a single Fe adatom on Cu(110) by r2SCAN+rVV10 (remark: this method missed its lab check on barriers; the adatom is metastable, as it's lower once it enters or rearranges the surface; a lower route may have been missed) → Ea for exchange with a surface atom 0.425 eV